DFT results

compound & system & method & remark & change in standard Gibbs free energy at 25 °C [kJ/mol] \\
\hline
aqueous conversion of [CrCl2(H2O)3] (square pyramidal, quintet) to [CrCl2(H2O)2] (square planar, quintet) & balanced by liquid water & ωB97M-V/SMD//B3LYP-D4 with no outer waters & not checked against measurements & 5.3 \\
aqueous conversion of [RuF2(H2O)4]²⁺ (octahedral, triplet) to [RuF2(H2O)4]²⁺ (octahedral, singlet) & - & PBE0-D3(BJ)/SMD//B3LYP-D4 with no outer waters & not checked against measurements & 104.4 \\
the aqueous conversion of [Ga(C6H5N3)(OH)(H2O)4]²⁺ (octahedral, singlet, ligand bound by 1 ring N, protonated at ring N) to [Ga(C6H5N3)(OH)(H2O)3]²⁺ (trigonal bipyramidal, singlet, ligand bound by 1 ring N, protonated at ring N) & balanced by liquid water; ligand, in any protonation state: benzotriazole & r2SCAN-D4/SMD//B3LYP-D4 with no outer waters & not checked against measurements & 21.4 \\
the aqueous conversion of [Sb(C2O4)(OH)(H2O)] (distorted seesaw, singlet, ligand bound by 2 carboxyl O) to [Sb(C2O4)(OH)(H2O)2] (square pyramidal, singlet, ligand bound by 2 carboxyl O) & balanced by liquid water; ligand, in any protonation state: oxalate & r2SCAN-D4/SMD//B3LYP-D4 with no outer waters & not checked against measurements & 3.9 \\
aqueous conversion of [Mg(NH2OH)(OH)(H2O)4]⁺ (octahedral, singlet, ligand bound by 1 amine N, protonated at O on N) to [Mg(NH2OH)(OH)(H2O)3]⁺ (trigonal bipyramidal, singlet, ligand bound by 1 O on N, protonated at amine N) & balanced by liquid water; ligand, in any protonation state: hydroxylamine & ωB97M-V/SMD//B3LYP-D4 with no outer waters & not checked against measurements & 20.0 \\
aqueous conversion of [Cu(CN)(H2O)3] (roughly tetrahedral, singlet, ligand bound by 1 C) to [Cu(CN)(H2O)2] (trigonal planar, singlet, ligand bound by 1 C) & balanced by liquid water; ligand, in any protonation state: cyanide & ωB97M-V/SMD//B3LYP-D4 with no outer waters & not checked against measurements & -6.4 \\
aqueous conversion of [MoO2(C2H3O2)(OH)(H2O)2] (distorted octahedral, singlet, ligand bound by 1 carboxyl O) to [MoO2(C2H3O2)(OH)] (trigonal bipyramidal, singlet, ligand bound by 2 carboxyl O) & balanced by liquid water; ligand, in any protonation state: acetate & PBE0-D3(BJ)/SMD//B3LYP-D4 with no outer waters & not checked against measurements & -7.2 \\
aqueous conversion of [Mn(NH3)3(H2O)3]²⁺ (octahedral, sextet) to [Mn(NH3)3(H2O)2]²⁺ (trigonal bipyramidal, sextet) & balanced by liquid water & PBE0-D3(BJ)/SMD//B3LYP-D4 with no outer waters & not checked against measurements & 6.8 \\
aqueous conversion of [Ti(H3SiO4)(OH)3(H2O)2] (distorted octahedral, singlet, ligand bound by 1 O, protonated at O ×3) to [Ti(H3SiO4)(OH)3(H2O)] (trigonal bipyramidal, singlet, ligand bound by 1 O, protonated at O ×3) & balanced by liquid water; ligand, in any protonation state: silicate & ωB97M-V/SMD//B3LYP-D4 with no outer waters & not checked against measurements & -7.0 \\
aqueous conversion of [MoO3(C2O4)]²⁻ (distorted trigonal bipyramidal, singlet, ligand bound by 2 carboxyl O) to [MoO3(C2O4)(H2O)]²⁻ (octahedral, singlet, ligand bound by 2 carboxyl O) & balanced by liquid water; ligand, in any protonation state: oxalate & PBE0-D3(BJ)/SMD//B3LYP-D4 with no outer waters & not checked against measurements & 13.7 \\
the aqueous conversion of [In(H3SiO4)(OH)(H2O)4]⁺ (octahedral, singlet, ligand bound by 1 O, protonated at O ×3) to [In(H3SiO4)(OH)(H2O)3]⁺ (square pyramidal, singlet, ligand bound by 1 O, protonated at O ×3) & balanced by liquid water; ligand, in any protonation state: silicate & LC-ωPBE-D3(BJ)/SMD//B3LYP-D4 with no outer waters & not checked against measurements & 14.7 \\
aqueous conversion of [Co(C4H5O6)(H2O)4]⁺ (octahedral, quartet, ligand bound by 1 alcohol OH and 1 carboxyl O, protonated at alcohol O, carboxyl O and coordinated alcohol O) to [Co(C4H5O6)(H2O)5]⁺ (octahedral, quartet, ligand bound by 1 carboxyl O, protonated at alcohol O ×2 and carboxyl O) & balanced by liquid water; ligand, in any protonation state: L-tartrate & PBE0-D3(BJ)/SMD//B3LYP-D4 with no outer waters & not checked against measurements & 9.9 \\
the aqueous conversion of [MoO2(C2H2O4)(C2O4)(OH)]⁻ (distorted octahedral, singlet, ligand bound by 3 carboxyl O, protonated at carboxyl O ×2) to [MoO2(C2HO4)(C2O4)]⁻ (octahedral, singlet, ligand bound by 4 carboxyl O, protonated at carboxyl O) & balanced by liquid water; ligand, in any protonation state: oxalate & ωB97M-V/SMD//B3LYP-D4 with no outer waters & not checked against measurements & -18.4 \\
aqueous conversion of [Cu(CH4N2S)(H2O)3]⁺ (distorted tetrahedral, singlet, ligand bound by 1 S) to [Cu(CH4N2S)(H2O)]⁺ (linear, singlet, ligand bound by 1 S) & balanced by liquid water; ligand, in any protonation state: thiourea & r2SCAN-D4/SMD//B3LYP-D4 with no outer waters & not checked against measurements & 1.6 \\
aqueous conversion of [W(OH)5(H2O)]⁻ (distorted octahedral, triplet) to [WO(OH)3]⁻ (square planar, singlet) & balanced by liquid water & ωB97M-V/SMD//B3LYP-D4 with no outer waters & not checked against measurements & 3.0 \\
aqueous conversion of [Fe(C3H2O4)(H2O)4]⁺ (octahedral, sextet, ligand bound by 2 carboxyl O) to [Fe(C3H3O4)(OH)(H2O)3]⁺ (octahedral, sextet, ligand bound by 2 carboxyl O, protonated at carboxyl O) & balanced by liquid water; ligand, in any protonation state: malonate & PBE0-D3(BJ)/SMD//B3LYP-D4 with no outer waters & not checked against measurements & 21.6 \\